Relaxed structures from a DFT study of interstitial C near the interface of SiO2 on 4H-SiC(1-100)

They can include metastable forms and reference structures, such as a clean host or a free molecule. Learned potentials proposed many of the starting structures, and made any amorphous part.

A periodic cell (C161H8O138Si224), relaxed in HSE06:
531
Lattice="12.3112 10.0772 0 -12.3112 10.0772 0 -0.1149 0.7693 25.09" pbc="T T T"
Si -4.681 5.169 0.195
Si 4.533 5.277 0.187
C -4.539 7.073 0.211
C 7.771 7.07 0.214
C -7.695 7.193 0.168
C 4.615 7.19 0.169
H -9.266 10.027 0.191
H 3.047 10.024 0.185
Si -4.682 15.242 0.198
Si 4.534 15.357 0.182
Si 1.486 5.295 0.333
C 1.499 7.184 0.255
Si 1.486 15.37 0.327
C 1.499 17.26 0.252
Si -1.556 5.145 0.367
C -1.562 7.036 0.379
Si -1.557 15.22 0.369
C -1.562 17.111 0.38
Si 3.033 2.783 1.136
C -3.154 4.54 1.139
Si -9.246 7.76 1.143
Si -6.137 7.77 1.067
Si 3.066 7.76 1.143
Si 6.174 7.768 1.068
Si 6.105 12.767 1.148
Si 3.035 12.861 1.125
C -3.155 14.616 1.143
C -6.231 14.652 1.064
C 6.081 14.653 1.059
Si -0.008 2.647 1.174
Si -3.118 2.694 1.241
C -0.005 4.534 1.188
C 3.041 4.676 1.198
Si -3.09 7.755 1.213
Si -0.024 7.759 1.196
Si 9.222 7.753 1.214
C -9.259 9.628 1.213
C -0.069 9.638 1.209
C 3.053 9.628 1.209
C 9.201 9.649 1.198
C -6.136 9.653 1.178
C -3.112 9.651 1.199
C 6.177 9.652 1.175
Si -0.009 12.725 1.171
Si -6.208 12.767 1.155
Si -3.121 12.771 1.243
C -0.004 14.611 1.187
C 3.042 14.754 1.192
Si -0.023 17.834 1.196
C -0.068 19.713 1.212
C 1.536 2.084 2.042
Si -7.71 10.278 2.036
Si 1.509 10.269 2.05
Si 4.602 10.278 2.031
C -7.755 12.177 2.016
C 1.54 12.162 2.033
C 4.558 12.177 2.007
C -1.56 2.077 2.084
Si -10.803 10.268 2.055
Si -4.639 10.265 2.106
Si -1.581 10.262 2.109
Si 7.673 10.264 2.102
Si 10.732 10.26 2.11
C -4.673 12.161 2.083
C -1.56 12.156 2.081
C 7.64 12.16 2.076
Si -6.194 5.215 2.88
Si -3.125 5.209 2.923
Si 6.117 5.213 2.885
C -6.155 7.114 2.863
C 3.062 7.135 2.928
C 6.157 7.112 2.863
Si -3.125 15.285 2.927
C 3.062 17.213 2.928
Si -0.022 5.198 2.958
Si 3.053 5.248 2.959
C -3.097 7.105 2.96
C -0.019 7.098 2.952
Si -0.021 15.275 2.958
Si 3.052 15.326 2.955
C -3.096 17.181 2.962
C -0.018 17.175 2.953
Si -1.562 2.7 3.843
Si 1.52 2.703 3.823
C -4.662 4.591 3.806
C -1.578 4.586 3.822
C 1.518 4.592 3.848
C 4.593 4.596 3.813
Si -7.7 7.749 3.791
Si -4.641 7.733 3.821
Si -1.557 7.729 3.844
Si 1.52 7.744 3.829
Si 4.612 7.748 3.789
Si 7.671 7.73 3.82
C -10.803 9.631 3.832
C -7.709 9.637 3.815
C 1.509 9.631 3.825
C 4.603 9.637 3.809
Si -7.735 12.783 3.807
Si -4.655 12.779 3.841
Si -1.561 12.777 3.839
Si 1.523 12.781 3.814
Si 4.578 12.784 3.799
Si 7.657 12.78 3.832
C -4.662 14.667 3.811
C -1.577 14.664 3.824
C 1.519 14.671 3.847
C 4.593 14.675 3.809
Si -1.556 17.804 3.846
Si 1.521 17.82 3.832
C -4.637 9.62 3.859
C -1.568 9.617 3.862
C 7.675 9.618 3.855
C 10.744 9.616 3.864
Si -0.023 0.179 4.729
C -0.021 2.076 4.717
Si -9.256 10.257 4.706
Si -6.182 10.261 4.718
Si -3.101 10.255 4.741
Si -0.022 10.258 4.723
Si 3.055 10.258 4.699
Si 6.13 10.259 4.711
Si 9.21 10.253 4.737
C -9.263 12.153 4.705
C -6.199 12.154 4.701
C -3.103 12.152 4.716
C -0.017 12.155 4.702
C 3.053 12.154 4.697
C 6.118 12.153 4.69
C 9.205 12.151 4.716
Si -4.649 5.223 5.587
Si -1.57 5.22 5.598
Si 1.512 5.222 5.618
Si 4.596 5.222 5.589
C -7.707 7.12 5.577
C -4.639 7.114 5.596
C -1.56 7.109 5.613
C 1.517 7.115 5.609
C 4.604 7.118 5.574
C 7.672 7.111 5.595
Si -4.647 15.295 5.594
Si -1.57 15.296 5.603
Si 1.511 15.299 5.621
Si 4.594 15.301 5.585
C -1.559 17.187 5.616
C 1.517 17.193 5.613
Si -0.027 2.7 6.488
C -3.104 4.589 6.48
C -0.038 4.588 6.497
C 3.056 4.59 6.494
Si -6.174 7.743 6.478
Si -3.098 7.74 6.494
Si -0.026 7.737 6.5
Si 3.064 7.737 6.479
Si 6.137 7.737 6.476
C -9.26 9.625 6.484
C -6.177 9.63 6.488
C -3.092 9.626 6.506
C -0.022 9.623 6.493
C 3.053 9.625 6.475
C 6.135 9.625 6.48
C 9.216 9.623 6.504
Si -9.265 12.778 6.473
Si -6.187 12.774 6.471
Si -3.093 12.775 6.487
Si -0.023 12.778 6.472
Si 3.049 12.777 6.467
Si 6.127 12.777 6.455
Si 9.208 12.777 6.483
C -6.187 14.662 6.472
C -3.101 14.666 6.487
C -0.037 14.669 6.501
C 3.058 14.669 6.495
C 6.124 14.665 6.465
Si -3.101 17.811 6.493
Si -0.025 17.812 6.506
Si 3.064 17.814 6.485
C -0.024 19.701 6.503
Si 4.593 10.254 7.349
C 4.593 12.149 7.321
C 7.666 12.15 7.345
C -7.736 12.151 7.343
C -4.64 12.152 7.339
C 1.506 12.151 7.348
C -1.563 2.077 7.382
C 1.507 2.072 7.37
Si -10.797 10.255 7.377
Si -7.72 10.256 7.362
Si -4.633 10.26 7.376
Si -1.55 10.26 7.392
Si 1.513 10.256 7.369
Si 7.674 10.256 7.367
Si 10.752 10.254 7.391
C -1.541 12.159 7.37
C -6.163 7.113 8.245
C 6.144 7.107 8.243
Si -6.179 15.29 8.241
Si 6.124 15.299 8.231
Si -3.104 5.225 8.256
Si -0.047 5.218 8.275
Si 3.061 5.218 8.276
C -3.094 7.114 8.268
C -0.033 7.107 8.282
C 3.065 7.11 8.262
Si -3.1 15.293 8.271
Si -0.049 15.296 8.287
Si 3.057 15.295 8.281
C -3.099 17.188 8.267
C -0.033 17.191 8.291
C 3.067 17.19 8.271
Si 1.502 2.693 9.135
C -4.653 4.587 9.091
C 1.494 4.577 9.142
Si -7.684 7.732 9.144
Si 1.517 7.735 9.14
Si 4.622 7.724 9.138
Si 7.674 7.735 9.148
C -7.713 9.617 9.128
C -4.623 9.627 9.144
C 1.509 9.619 9.146
C 4.599 9.608 9.113
C 7.682 9.623 9.137
Si -7.721 12.777 9.102
Si -4.625 12.769 9.109
Si 1.494 12.765 9.117
Si 4.596 12.777 9.071
Si 7.659 12.779 9.108
C -4.647 14.665 9.109
C 1.493 14.659 9.146
Si -1.579 2.705 9.153
C -1.585 4.593 9.2
C 4.608 4.588 9.164
Si -4.63 7.746 9.152
Si -1.572 7.741 9.182
C -10.801 9.626 9.161
C -1.542 9.624 9.165
C 10.755 9.622 9.171
Si -1.539 12.78 9.156
C -1.58 14.676 9.219
C 4.612 14.666 9.163
Si -1.583 17.806 9.183
Si 1.519 17.812 9.151
C -6.196 12.146 9.919
C 3.06 12.117 9.9
C 6.111 12.143 9.946
Si -9.242 10.229 10.017
Si 3.064 10.22 9.999
Si -6.167 10.267 10.001
Si -3.08 10.272 10.042
Si 6.13 10.261 9.979
Si 9.213 10.257 10.037
C -9.275 12.129 10.004
C -3.068 12.146 9.952
C 9.191 12.142 10.004
C -0.031 2.079 10.062
Si -0.016 10.257 10.077
C 0.001 12.163 10.09
Si -0.027 20.326 10.064
Si -4.663 5.229 10.836
Si 1.495 5.225 10.897
C -7.64 7.106 10.926
C -4.623 7.121 10.929
C 1.524 7.109 10.912
C 4.658 7.105 10.924
C 7.673 7.127 10.928
Si -4.661 15.295 10.87
Si 1.481 15.3 10.913
C 1.522 17.198 10.93
Si -1.601 5.248 11.002
Si 4.67 5.208 10.968
C -1.585 7.127 10.992
Si -1.614 15.301 11.045
Si 4.65 15.29 10.974
C -1.611 17.207 10.992
Si 3.038 12.769 11.596
C 3.041 4.581 11.734
C 6.137 9.681 11.739
Si -6.11 12.724 11.681
Si -3.118 12.704 11.747
Si 6.066 12.744 11.7
Si -9.194 12.804 11.719
C 3.035 14.659 11.733
Si -0.109 2.752 11.803
C -3.191 4.549 11.774
Si -0.013 7.741 11.803
Si 3.103 7.693 11.759
Si -6.124 7.8 11.829
Si 6.166 7.809 11.811
C -9.22 9.576 11.804
C 3.076 9.562 11.782
C -6.168 9.655 11.756
C -3.059 9.657 11.818
C 9.219 9.677 11.831
Si 9.186 12.75 11.767
C -3.208 14.592 11.817
C 6.211 14.617 11.848
Si -0.041 17.805 11.797
Si 3.122 17.757 11.77
C -0.04 4.617 11.902
Si -3.124 7.807 11.868
C -0.005 9.603 11.876
Si -0.013 12.812 11.906
C -6.104 14.622 11.855
C -0.042 14.714 11.925
Si -3.153 17.873 11.867
C -0.028 19.685 11.874
C -4.63 12.115 12.451
Si 4.593 10.274 12.634
Si -4.627 10.369 12.626
C 1.619 12.124 12.631
C -7.715 12.168 12.576
C 4.515 12.163 12.577
C 7.599 12.183 12.627
C 1.528 2.019 12.655
C -1.585 2.068 12.682
Si -10.747 10.108 12.67
Si 1.572 10.22 12.677
Si -7.672 10.28 12.663
Si 7.642 10.314 12.661
C -1.566 12.14 12.668
Si -1.547 10.276 12.769
Si 10.744 10.269 12.783
O -3.609 4.916 13.129
O 3.219 6.927 13.22
O -3.643 14.806 13.202
O 3.28 16.994 13.224
O -0.002 7.048 13.299
O -0.072 17.167 13.304
Si 3.032 5.325 13.418
O 6.335 7.548 13.437
Si 2.986 15.401 13.437
O -5.914 7.481 13.452
O -3.33 7.539 13.495
Si 7.156 14.513 13.512
O -3.379 17.582 13.487
Si 0.115 5.458 13.604
Si -5.235 14.488 13.593
Si 0.081 15.567 13.612
H -1.644 2.488 13.694
H -1.675 12.536 13.686
O 2.12 12.605 13.912
O 7.315 12.899 13.862
C 1.367 2.289 13.953
H 4.638 9.827 14.04
O 1.603 5.086 14.144
O -4.684 9.716 14.141
H -7.674 9.834 14.071
Si 3.759 12.849 14.108
O 4.157 4.507 14.228
O -10.609 9.707 14.221
O 1.731 9.743 14.217
O 7.625 9.696 14.166
Si -7.524 13.05 14.162
O 1.564 15.321 14.186
Si -4.641 8.105 14.31
Si 7.627 8.061 14.327
O -1.486 9.824 14.348
O 4.005 14.474 14.305
O 10.826 9.85 14.366
O -5.949 13.229 14.415
O -0.882 5.048 14.803
O -0.926 15.168 14.803
O -5.474 15.516 14.848
O -5.658 5.1 14.86
O 1.124 2.446 15.049
O -8.287 12.292 15.361
O 4.173 12.168 15.486
O 2.786 7.784 15.742
Si 1.749 9.035 15.664
O 2.769 17.822 15.745
Si 1.739 19.071 15.68
O -4.651 7.838 15.912
O 7.646 7.86 15.933
Si -1.133 9.433 15.879
Si -1.14 19.521 15.905
O 0.229 8.545 15.95
O 0.213 18.617 15.969
Si -6.177 15.354 16.311
Si -1.012 4.693 16.381
O -7.249 6.437 16.417
O 5.096 6.519 16.424
Si -1.011 14.774 16.369
Si 6.086 15.255 16.367
O -1.334 3.113 16.503
O -1.325 13.192 16.467
O -2.355 8.699 16.605
O 9.941 8.725 16.62
O -10.043 10.118 16.727
Si -8.319 7.56 16.81
Si 3.988 7.595 16.825
O 2.249 10.128 16.762
O -0.806 10.72 16.778
O 11.53 10.73 16.794
Si -8.198 13.011 16.824
O -6.93 13.99 16.8
Si 4.157 12.948 16.906
O 5.446 13.891 16.947
O -2.25 5.471 17.035
O -7.69 9.07 17.022
O 2.866 3.912 17.094
O 4.603 9.099 17.093
O 2.915 13.97 17.062
O -2.24 15.543 17.059
O 0.385 4.959 17.186
Si -3.809 8.373 17.226
Si 8.489 8.383 17.244
O 0.404 15.03 17.155
O -4.941 5.298 17.29
O -4.956 15.338 17.335
Si -0.653 2.054 17.518
Si -0.632 12.128 17.467
Si -8.708 10.2 17.66
Si 3.555 10.196 17.73
O 0.914 12.528 17.703
O 0.877 2.468 17.828
O -8.144 11.714 17.804
Si 1.505 14.029 17.828
Si 1.478 3.971 17.889
O 4.123 11.701 17.941
Si -3.547 5.555 18.003
O -4.531 9.655 17.965
O 7.766 9.664 17.979
Si -3.547 15.627 18.011
O 3.268 7.152 18.211
O 3.285 17.244 18.214
O -3.645 7.162 18.329
O -3.652 17.239 18.33
O -1.281 12.222 18.935
O -1.35 2.121 18.96
O -3.435 4.387 19.141
O -9.067 9.669 19.147
O 3.172 9.63 19.201
O -3.419 14.468 19.157
O 1.802 4.396 19.406
O 1.812 14.423 19.363
Si -8.962 8.093 19.543
Si -4.296 10.228 19.5
Si 7.999 10.228 19.515
Si 3.328 8.05 19.558
O -2.729 9.813 19.645
O 9.566 9.807 19.654
O -4.426 11.889 19.777
O 7.874 11.89 19.791
O -7.503 7.83 20.165
O 4.801 7.808 20.164
Si -3.76 13.352 20.314
Si 8.537 13.358 20.314
O -0.616 8.196 20.369
O 2.073 17.797 20.431
O -0.622 18.282 20.367
O 2.073 7.63 20.458
O -5.304 9.349 20.474
O 6.993 9.341 20.483
Si -1.038 12.269 20.534
Si -1.067 2.189 20.555
Si -1.643 9.406 20.765
Si -1.658 19.48 20.773
Si 1.186 4.371 20.898
Si 1.212 14.447 20.862
O 0.17 3.118 21.001
O 0.184 13.208 21.006
O 0.432 15.866 21.032
O -2.434 2.838 21.116
O 0.379 5.77 21.09
Si 0.61 7.375 21.081
Si -6.204 8.107 21.078
Si 6.098 8.089 21.078
O -0.787 10.756 21.063
O 11.5 10.755 21.084
O -2.415 12.898 21.095
Si 0.625 17.474 21.06
O -5.386 6.712 21.249
O 6.924 6.698 21.25
O -4.542 14.279 21.432
O 7.755 14.295 21.421
O 2.432 14.243 21.945
O 2.412 4.149 21.966
O -2.629 8.992 21.968
O 9.67 8.984 21.973
Si -4.525 5.675 22.165
Si -4.524 15.74 22.168
O -3.082 6.444 22.356
O -3.083 16.512 22.36
O -6.815 8.374 22.543
O 5.488 8.354 22.543
O 0.635 7.92 22.588
O 0.644 17.99 22.578
Si -2.935 7.901 23.084
O -9.368 8.982 23.141
O 2.942 8.983 23.143
Si -2.939 17.969 23.088
Si 2.738 4.512 23.51
Si 2.741 14.595 23.495
Si -7.831 8.943 23.635
Si 4.479 8.937 23.634
O -5.001 5.484 23.717
Si 1.414 8.803 23.667
O -11.54 10.307 23.707
O 0.771 10.311 23.709
O -5.002 15.556 23.721
Si 1.415 18.876 23.663
O 4.089 5.419 23.769
O -7.344 10.506 23.766
O 4.975 10.498 23.76
O 4.09 15.505 23.762
O 1.457 5.426 23.926
O -4.304 8.245 23.93
O 8.005 8.239 23.934
O -1.816 10.948 23.918
O 10.499 10.944 23.919
O -4.661 10.978 23.884
O 7.656 10.976 23.883
O 1.457 15.502 23.918
H -1.62 5.5 24.045
H -1.623 15.574 24.048
O -1.661 8.114 24.066
O -1.661 18.186 24.065
Si -0.324 1.037 24.587
O 2.857 3.265 24.581
Si -0.327 11.117 24.585
Si -6.133 11.198 24.578
Si 6.182 11.194 24.574
Si -3.239 11.284 24.625
Si 9.077 11.282 24.625
O 2.863 13.348 24.568
O -0.088 2.653 24.786
O -0.091 12.732 24.782
O -6.345 12.805 24.767
O 5.969 12.802 24.761
O -3.23 12.903 24.834
O 9.089 12.902 24.832
